{"formula": "Au₈Sn", "sg": "Immm", "xc": "DFT-r2SCAN", "C11 [GPa]": 149, "C12 [GPa]": 132, "C13 [GPa]": 132, "C22 [GPa]": 159, "C23 [GPa]": 124, "C33 [GPa]": 150}
{"formula": "HfTi₄Bi₄", "sg": "I4/m", "xc": "DFT-r2SCAN", "C11 [GPa]": 75.8, "C12 [GPa]": 58.7, "C13 [GPa]": 33.2, "C33 [GPa]": 86.7, "C44 [GPa]": 37.4, "C66 [GPa]": 47.5}
{"formula": "MgMn₂Au₄Al", "sg": "P4/mmm", "xc": "DFT-r2SCAN", "C11 [GPa]": 186, "C12 [GPa]": 61.9, "C13 [GPa]": 107, "C33 [GPa]": 131, "C44 [GPa]": 65.5, "C66 [GPa]": 11.0}
{"formula": "C12H12CdI2N2", "sg": "C2/c", "xc": "r2SCAN+rVV10", "C46 [GPa]": 0.2}
{"formula": "Nb₅Mo₄Zn", "sg": "P4/mmm", "xc": "DFT-r2SCAN", "C11 [GPa]": 349, "C12 [GPa]": 149, "C13 [GPa]": 137, "C33 [GPa]": 326, "C44 [GPa]": 59.5, "C66 [GPa]": 65.2}
{"formula": "LaMgZn10", "sg": "Pmmm", "xc": "DFT-r2SCAN", "C44 [GPa]": 23.3, "C55 [GPa]": 37.0, "C66 [GPa]": 55.7}
{"formula": "HfOsSi", "sg": "P6̄2m", "xc": "DFT-r2SCAN", "C11 [GPa]": 420, "C12 [GPa]": 139, "C13 [GPa]": 173, "C33 [GPa]": 323, "C44 [GPa]": 143}
{"formula": "Ca₂Cu(PO₄)₂", "sg": "P1̄", "xc": "DFT-r2SCAN", "C11 [GPa]": 134, "C12 [GPa]": 50.2, "C13 [GPa]": 61.6, "C22 [GPa]": 115, "C23 [GPa]": 43.1, "C33 [GPa]": 121}
{"formula": "SrCo₂GeAs", "sg": "I4mm", "xc": "DFT-r2SCAN", "C11 [GPa]": 175, "C12 [GPa]": 23.6, "C13 [GPa]": 48.6, "C33 [GPa]": 71.8, "C44 [GPa]": 59.4, "C66 [GPa]": 55.0}
{"formula": "ScTi₃In₃", "sg": "P6₃/m", "xc": "DFT-r2SCAN", "C11 [GPa]": 135, "C12 [GPa]": 57.3, "C13 [GPa]": 58.0, "C33 [GPa]": 162, "C44 [GPa]": 34.2}
{"formula": "BaSrCu2O4", "sg": "P4/mmm", "xc": "DFT-r2SCAN", "C11 [GPa]": 237, "C12 [GPa]": 114, "C13 [GPa]": 53.2, "C33 [GPa]": 180, "C44 [GPa]": 54.7, "C66 [GPa]": 100}
{"formula": "Zr4GaC2S", "sg": "P-6m2", "xc": "DFT-r2SCAN", "C11 [GPa]": 300, "C12 [GPa]": 76.8, "C13 [GPa]": 82.2, "C33 [GPa]": 271, "C44 [GPa]": 110}
{"formula": "Mg₂Ir₂Ge", "sg": "Immm", "xc": "DFT-r2SCAN", "C11 [GPa]": 249, "C12 [GPa]": 141, "C13 [GPa]": 89.2, "C22 [GPa]": 341, "C23 [GPa]": 62.9, "C33 [GPa]": 135}
{"formula": "SrTi2F10", "sg": "C2/c", "xc": "DFT-r2SCAN", "C11 [GPa]": 76.5, "C12 [GPa]": 41.4, "C13 [GPa]": 53.4, "C22 [GPa]": 76.2, "C23 [GPa]": 38.3, "C33 [GPa]": 82.0}
{"formula": "Sr₂RhPtZn", "sg": "Imm2", "xc": "DFT-r2SCAN", "C44 [GPa]": 23.3, "C55 [GPa]": 42.6, "C66 [GPa]": 26.4}
{"formula": "Zr₅O₂N₅", "sg": "Cm", "xc": "DFT-r2SCAN", "C44 [GPa]": 66.6, "C55 [GPa]": 130, "C66 [GPa]": 158, "C15 [GPa]": -23.5, "C25 [GPa]": -10.9, "C35 [GPa]": 2.1}
{"formula": "lanthanum nickel manganese oxide", "sg": "P2₁/c", "xc": "r2SCAN+U", "C11 [GPa]": 301, "C12 [GPa]": 129, "C13 [GPa]": 130, "C22 [GPa]": 255, "C23 [GPa]": 82.8, "C33 [GPa]": 282}
{"formula": "Sr₃IrO₆", "sg": "R3̄", "xc": "DFT-r2SCAN", "C11 [GPa]": 162, "C12 [GPa]": 71.8, "C13 [GPa]": 78.1, "C33 [GPa]": 125, "C44 [GPa]": 30.1, "C14 [GPa]": 0.3}
{"formula": "Mn₂VO₃(PO₄)", "sg": "Cm", "xc": "r2SCAN+U", "C11 [GPa]": 91.0, "C12 [GPa]": 70.1, "C13 [GPa]": 91.7, "C22 [GPa]": 153, "C23 [GPa]": 101, "C33 [GPa]": 177}
{"formula": "Bi₃InTe₆", "sg": "R3m", "xc": "r2SCAN+rVV10", "C11 [GPa]": 58.4, "C12 [GPa]": 31.9, "C13 [GPa]": 18.7, "C33 [GPa]": 32.3, "C44 [GPa]": 7.2, "C14 [GPa]": -2.6}
{"formula": "V12MoSi3", "sg": "Pmmm", "xc": "DFT-r2SCAN", "C11 [GPa]": 329, "C12 [GPa]": 143, "C13 [GPa]": 148, "C22 [GPa]": 336, "C23 [GPa]": 141, "C33 [GPa]": 329}
{"formula": "Zr₃NiIr₂In₂Al", "sg": "Amm2", "xc": "DFT-r2SCAN", "C11 [GPa]": 158, "C12 [GPa]": 128, "C13 [GPa]": 140, "C22 [GPa]": 251, "C23 [GPa]": 96.3, "C33 [GPa]": 248}
{"formula": "Pb₆B₁₀O₂₁", "sg": "P1̄", "xc": "DFT-r2SCAN", "C11 [GPa]": 122, "C12 [GPa]": 39.0, "C13 [GPa]": 20.0, "C22 [GPa]": 106, "C23 [GPa]": 33.9, "C33 [GPa]": 60.5}
{"formula": "C₁₀H₁₆BrN₃", "sg": "Cc", "xc": "r2SCAN+rVV10", "C44 [GPa]": 4.2, "C55 [GPa]": 3.8, "C66 [GPa]": 6.2, "C15 [GPa]": 2.0, "C25 [GPa]": 0.3, "C35 [GPa]": 1.9}
{"formula": "C10H14B2CdCl4N2O4", "sg": "P-1", "xc": "r2SCAN+rVV10", "C45 [GPa]": 10.7, "C46 [GPa]": -5.8, "C56 [GPa]": -3.1}
{"formula": "BaSr₂Ca₃", "sg": "P4/mmm", "xc": "DFT-r2SCAN", "C11 [GPa]": 14.1, "C12 [GPa]": 14.9, "C13 [GPa]": 10.5, "C33 [GPa]": 15.6, "C44 [GPa]": 10.8, "C66 [GPa]": 13.9}
{"formula": "C₁₀H₁₂N₂O₄Zn", "sg": "P2/c", "xc": "r2SCAN+rVV10", "C46 [GPa]": -4.9}
{"formula": "Ta₄W₂Mo₃", "sg": "P3̄m1", "xc": "DFT-r2SCAN", "C11 [GPa]": 362, "C12 [GPa]": 196, "C13 [GPa]": 192, "C33 [GPa]": 375, "C44 [GPa]": 110, "C14 [GPa]": 23.9}
{"formula": "Ag2ZnF6", "sg": "P21/c", "xc": "DFT-r2SCAN", "C46 [GPa]": 1.3}
{"formula": "Y₃ScPd₄", "sg": "Pmmm", "xc": "DFT-r2SCAN", "C44 [GPa]": 42.0, "C55 [GPa]": 30.6, "C66 [GPa]": 33.9}
{"formula": "BaSr₂Y₆O₁₂", "sg": "P6̄", "xc": "DFT-r2SCAN", "C11 [GPa]": 189, "C12 [GPa]": 71.0, "C13 [GPa]": 80.9, "C33 [GPa]": 278, "C44 [GPa]": 64.7}
{"formula": "RhTi₂Se₆", "sg": "C2/m", "xc": "r2SCAN+rVV10", "C44 [GPa]": 23.0, "C55 [GPa]": 28.3, "C66 [GPa]": 17.8, "C15 [GPa]": 9.9, "C25 [GPa]": 4.5, "C35 [GPa]": 23.7}